Within PBEsol on HSE06 geometries, a Zr vacancy defect in monoclinic zirconia (charge -1, spin 1/2, about C1 symmetry) (remark: the state is in doubt) is found to have a net spin on all the O atoms of 1.00 electrons and a net spin on all the Zr atoms of 0.00 electrons.
Within DD-r2SCAN, Mn on the Ga site in gallium phosphide (in its lowest form at each charge) (remark: not checked against measurements) is found to have a relaxation volume (charge -1, Fermi level at the valence band top) of 3.9 Å³, a relaxation volume (charge -1, Fermi level at the conduction band bottom) of 6.8 Å³, a slope of the formation energy with tensile biaxial strain in the (001) plane (charge -1, Fermi level at the valence band top) of -25 meV/% and a slope of the formation energy with tensile strain under uniaxial stress along [110] (charge -1, Fermi level at the valence band top) of -12 meV/%.
the gas-phase dissociation AlMe(OSiMe3)⁺ (rearranged) → Al(OSiMe3)⁺ + CH3 was studied in ωB97M-V//ωB97X-D3(BJ) (remark: not checked against measurements), where its dissociation energy at 0 K equals 3.86 eV.
Within r²SCAN, W at the Σ17 (530)[001] symmetric tilt grain boundary in bcc Mo (substituting on the most compressed Mo site, one solute atom per 0.87 nm²) (remark: this method missed its lab check) is found to have a segregation energy from a substitutional site in bulk Mo (negative if bound) of 0.12 eV.
Within ωB97X-D3(BJ), gaseous NbOBr3⁺ (doublet, cation of: tribromooxoniobium) is found to have a lowest Hirshfeld spin population on one Br atom of 0.01 and a highest Hirshfeld spin population on one Br atom of 0.51.
Within rev-vdW-DF2 on r2SCAN+rVV10 geometries, the reaction B-N + H2O → B-OH + H-N of one molecule with one B-N bond in amorphous SiBCN with 8 at.% H (Si28B24N54C8H10 model) (at the bond with the lowest transition state found) (remark: barely checked against measurements; the glass is a bond-switching model; this glass's gap and easiest reactions may be those of defects; probably about 0.2 eV too low, to judge by coupled cluster on molecules; the attacked bond doesn't fully break; includes the molecule's move from another atom, where it may react more easily) is found to have an activation barrier (from the molecule's lowest state beside the bond) of 0.80 eV.
The band of the S-H stretch of SH2 bonded to Zn (the 4th highest in wavenumber of 6 such; one mode per cell) on mixed adlayer of H2S, SH and H on sphalerite-structure ZnS(110), formed by adsorbing one molecule per top-layer Zn and dissociating a third of the molecules (1.2 nm² cell) was studied in GGA-PBEsol (remark: not checked against measurements; rough, from few k-points), where its infrared intensity (per cell, summed over both in-plane directions) equals 4100 km/mol.
Be on In's site in bixbyite In2O3 (Ia-3) (on the In site with 6 O neighbours at a mean 2.19 Å, net spin 2 μB at charge +1 and 1 μB at charge 0) was studied in HISS (remark: the same atoms are lower as another defect; such values missed their lab check), where its relaxation energy (charge +1, from the geometry of charge 0) equals 1.22 eV, its Huang Rhys factor (charge +1, from the geometry of charge 0) equals 39, its effective phonon energy (charge +1, along the +1/0 configuration coordinate) equals 27 meV, its relaxation energy (charge 0, from the geometry of charge +1) equals 1.30 eV, its Huang Rhys factor (charge 0, from the geometry of charge +1) equals 38 and its effective phonon energy (charge 0, along the +1/0 configuration coordinate) equals 31 meV.
Mn single atom on freestanding graphene with a V6 hole (one C6 ring removed) edged by 6 substitutional O atoms was studied in RPBE on r2SCAN+rVV10 geometries (remark: not checked against measurements), where its barrier to pass through the sheet from where it lands equals 1.05 eV.
interstitial H near the SiO2/Si0.75Ge0.25(110) interface, with Si0.75Ge0.25 strained to match Si (0.1 Å into the Si0.75Ge0.25 from interface 2, bonded to 2 Si at charge +1, bonded to 1 Si at charge -1) was studied in TASK (remark: one site in one model; shallow levels aren't counted; its depth differs with its charge), where its stable charge with the Fermi level at the VBM of Si0.75Ge0.25 equals 1 e and its stable charge with the Fermi level at the CBM of Si0.75Ge0.25 equals -1 e.
polar orthorhombic (Pca21) ZrO2 with Ti on 6.25% of the cation sites ((001) film at 0% biaxial strain, one quasi-random Zr30Ti2O64 cell, single domain, axis 1 the long one and 3 along the polarization as counted from fluorite) was studied in r2SCAN+rVV10 (remark: not checked against measurements), where its piezoelectric constant e33 equals -2.17 C/m², its piezoelectric constant e31 equals -2.88 C/m², its piezoelectric constant e32 equals -2.58 C/m², its piezoelectric constant e15 equals -0.48 C/m² and its piezoelectric constant e24 equals 0.65 C/m².
The ligand transfer F* + Sn(acac)2 → acac* + SnF(acac), which hands acac to a top Al atom (originally bonded to 5 F) on α-AlF3(01-12) at its fivefold-coordinated site (1.92 nm² cell) was studied in rev-vdW-DF2//r2SCAN+rVV10 (remark: r2SCAN+rVV10 missed its lab check on barriers; a higher saddle may lie on the way; a lower path may exist; the saddle covers only a later part of the step; the saddle covers only part of the step; the saddle may be that of another motion), where its reverse barrier (from the adsorbed products) equals 0.68 eV.
gaseous BOCl⁻ (doublet, anion of: chlorooxoboron) was studied in ωB97X-D3(BJ), where its harmonic wavenumber (mode 1 of 3 in ascending order) equals 289 cm-1, its harmonic wavenumber (mode 2 of 3 in ascending order) equals 494 cm-1 and its harmonic wavenumber (mode 3 of 3 in ascending order) equals 1680 cm-1.
an isolated S⁰–Hg⁰ atom pair (lowest electronic state found, relative to the separate atoms) was studied in scalar-relativistic CCSD(T) (remark: not checked against measurements; less sure, as one determinant describes the pair poorly), where its interaction energy (0.6 Å apart) equals 1027.0 eV.
the aqueous cleavage of the Si-Cl bond of SiCl(OH)2-Cl by HF2⁻ (3 further explicit waters, etchant at 1 mol/L, associative path) was studied in ωB97M-V/C-PCM//B3LYP-D4 (remark: this method missed its lab check; the change with temperature is unreliable), where its log10 of the Eyring rate per bond in s⁻¹ (80 °C, 1 mol/L of etchant) equals 6.8.
A F interstitial in IGZO (P2/m, no. 10) (Ga and Zn ordered in rows, charge +2, spin 3/2, about Cs symmetry, nucleus: O with 2 Ga at 1.84 to 2.09 Å and 1 Zn at 2.24 Å, 5.75 Å from the atom with the most spin, mean of 2 alike) was studied in DD-PBE0 on HSE06 geometries, where its isotropic ¹⁷O hyperfine coupling a equals -16.0 MHz, its axial ¹⁷O hyperfine coupling b (A∥ = a + 2b) equals -31.0 MHz, its quadrupole coupling eQVzz/h of ¹⁷O equals -8.82 MHz and its net spin on the atom (in its Voronoi cell) equals 0.586 electrons.